BaIr2As2 in I4/mmm by MACE-MPA-0 (machine-learned potential) => Hill shear modulus 37.80 GPa, Hill Young's modulus EH 98.37 GPa, elastic constant C11 161.2 GPa, elastic constant C12 69.03 GPa, elastic constant C13 55.44 GPa, elastic constant C33 93.51 GPa
Fe13CoIr2 in P4/mmm by PET-OMat-S (machine-learned potential) => Hill shear modulus 86.59 GPa, Hill Young's modulus EH 218.7 GPa, elastic constant C11 233.4 GPa, elastic constant C12 118.6 GPa, elastic constant C13 112.3 GPa, elastic constant C33 229.7 GPa
CdHg2SSe2 in Cmc21 by N12 => Hill shear modulus 15.76 GPa, Hill Young's modulus EH 42.75 GPa, VRH Poisson's ratio 0.356, longitudinal sound speed in the polycrystalline material 3.179 km s⁻¹, polycrystalline shear wave velocity 1.503 km s⁻¹, elastic Debye temperature θD 166.0 K
Ag2Al2STe3 in C2 by MACE-MPA-0 (machine-learned potential) => Hill shear modulus 13.99 GPa, Hill Young's modulus EH 37.66 GPa, max. Γ phonon freq. (computed cell) 352.0 cm-1, VRH Poisson's ratio 0.346, longitudinal sound speed in the polycrystalline material 3.485 km s⁻¹, polycrystalline shear wave velocity 1.693 km s⁻¹
BaSiO3 in R-3m by SevenNet-0 (machine-learned potential) => Hill shear modulus 69.20 GPa, Hill Young's modulus EH 174.9 GPa, elastic constant C11 210.3 GPa, elastic constant C12 90.32 GPa, elastic constant C13 42.03 GPa, elastic constant C33 352.8 GPa
Bi12SnO20 in I23 by MACE-MPA-0+D3(BJ) (machine-learned potential) => Hill shear modulus 32.44 GPa, Hill Young's modulus EH 81.22 GPa, elastic constant C11 114.2 GPa, elastic constant C12 24.75 GPa, elastic constant C44 26.10 GPa, VRH Poisson's ratio 0.252
Au2PdSn in I-4m2 by MACE-MPA-0 (machine-learned potential) => Hill shear modulus 14.14 GPa, Hill Young's modulus EH 40.65 GPa, elastic constant C11 119.6 GPa, elastic constant C12 103.2 GPa, elastic constant C13 102.2 GPa, elastic constant C33 130.5 GPa
In4AlP2Sb3 in Cm by SevenNet-l3i5 (machine-learned potential) => Hill shear modulus 20.53 GPa, Hill Young's modulus EH 53.69 GPa, VRH Poisson's ratio 0.308, estimated Vickers hardness (empirical correlation) 3.100 GPa, longitudinal sound speed in the polycrystalline material 3.874 km s⁻¹, polycrystalline shear wave velocity 2.042 km s⁻¹
ZrTi2NiSi4 in Pm by PET-OMat-S (machine-learned potential) => Hill shear modulus 60.85 GPa, Hill Young's modulus EH 159.5 GPa, VRH Poisson's ratio 0.311
Ba4Te3Se in Im-3m by PET-OMAD-S (machine-learned potential) => Hill shear modulus 17.13 GPa, Hill Young's modulus EH 44.22 GPa, max. Γ phonon freq. (computed cell) 106.6 cm-1, VRH Poisson's ratio 0.291, longitudinal sound speed in the polycrystalline material 3.111 km s⁻¹, polycrystalline shear wave velocity 1.690 km s⁻¹
Fr2RbLuF6 in Fm-3m by DFT (PBEsol) => Hill shear modulus 12.69 GPa, Hill Young's modulus EH 33.58 GPa, elastic constant C11 67.67 GPa, elastic constant C12 13.74 GPa, elastic constant C44 7.24 GPa
Pd8Ag5Au in C2/m by EAM (force field) => Hill shear modulus 40.12 GPa, Hill Young's modulus EH 111.0 GPa, max. Γ phonon freq. (computed cell) 200.9 cm-1, formation energy referenced to the Immm phases of Pd4Au3 and Pd4Ag3 -2.176 meV atom⁻¹, VRH Poisson's ratio 0.383, longitudinal sound speed in the polycrystalline material 4.184 km s⁻¹
Bi2Sb4SeTe8 in Cm by PET-OMat-S+D3(BJ) (machine-learned potential) => Hill shear modulus 17.06 GPa, Hill Young's modulus EH 43.60 GPa, VRH Poisson's ratio 0.278
Ti6In2O in P-3m1 by MACE-MPA-0 (machine-learned potential) (remark: doubtful: the cell is unstable against strain in DFT) => Hill shear modulus 57.44 GPa, Hill Young's modulus EH 149.3 GPa, elastic constant C11 191.6 GPa, elastic constant C12 91.87 GPa, elastic constant C13 78.82 GPa, elastic constant C33 237.4 GPa
Pt8In in I4/mmm by MACE-MPA-0 (machine-learned potential) => Hill shear modulus 53.40 GPa, Hill Young's modulus EH 148.4 GPa, elastic constant C11 310.5 GPa, elastic constant C12 167.5 GPa, elastic constant C13 196.8 GPa, elastic constant C33 268.6 GPa
HfZr2Fe in Cmc21 by SevenNet-0 (machine-learned potential) => Hill shear modulus 13.94 GPa, Hill Young's modulus EH 39.86 GPa, max. Γ phonon freq. (computed cell) 186.9 cm-1, formation energy referenced to the Cmcm phases of Zr3Fe and Hf3Fe -2.059 meV atom⁻¹, VRH Poisson's ratio 0.430, longitudinal sound speed in the polycrystalline material 3.613 km s⁻¹
GaAl2NP2 in Imm2 by hybrid DFT (HSE06) => Hill shear modulus 64.17 GPa, Hill Young's modulus EH 161.3 GPa, VRH Poisson's ratio 0.257, longitudinal sound speed in the polycrystalline material 7.713 km s⁻¹, polycrystalline shear wave velocity 4.410 km s⁻¹, elastic Debye temperature θD 570.2 K
Ca2YAgSe4 in P2/m by hybrid DFT (HSE06) => Hill shear modulus 28.68 GPa, Hill Young's modulus EH 73.61 GPa, VRH Poisson's ratio 0.283, longitudinal sound speed in the polycrystalline material 4.404 km s⁻¹, polycrystalline shear wave velocity 2.422 km s⁻¹, elastic Debye temperature θD 274.3 K
Ta2Nb4VN7 in P-6m2 by SevenNet-0 (machine-learned potential) => Hill shear modulus 132.5 GPa, Hill Young's modulus EH 350.1 GPa, elastic constant C11 480.8 GPa, elastic constant C12 240.2 GPa, elastic constant C13 198.9 GPa, elastic constant C33 729.5 GPa
InAlPSb in P2221 by DFT (PBEsol) => Hill shear modulus 29.42 GPa, Hill Young's modulus EH 75.79 GPa, VRH Poisson's ratio 0.288, estimated Vickers hardness (empirical correlation) 4.442 GPa
ScAlInGaO6 in R3 by DFT (PBEsol) => Hill shear modulus 89.72 GPa, Hill Young's modulus EH 233.9 GPa, elastic constant C11 345.3 GPa, elastic constant C12 160.7 GPa, elastic constant C13 121.2 GPa, elastic constant C33 302.6 GPa
Cs2SnCl4Br2 in I4/mmm by PET-MAD-S 1.6 (machine-learned potential) => Hill shear modulus 6.17 GPa, Hill Young's modulus EH 15.70 GPa, elastic constant C11 20.69 GPa, elastic constant C12 5.26 GPa, elastic constant C13 9.05 GPa, elastic constant C33 15.82 GPa
NaLi3Au4Br8 in R-3m by PET-OMat-S (machine-learned potential) => Hill shear modulus 4.88 GPa, Hill Young's modulus EH 13.24 GPa, elastic constant C11 15.60 GPa, elastic constant C12 6.67 GPa, elastic constant C13 13.62 GPa, elastic constant C33 77.33 GPa
ZrRhZnIn in F-43m by SevenNet-l3i5 (machine-learned potential) => Hill shear modulus 22.75 GPa, Hill Young's modulus EH 64.40 GPa, elastic constant C11 136.4 GPa, elastic constant C12 122.0 GPa, elastic constant C44 46.67 GPa, VRH Poisson's ratio 0.415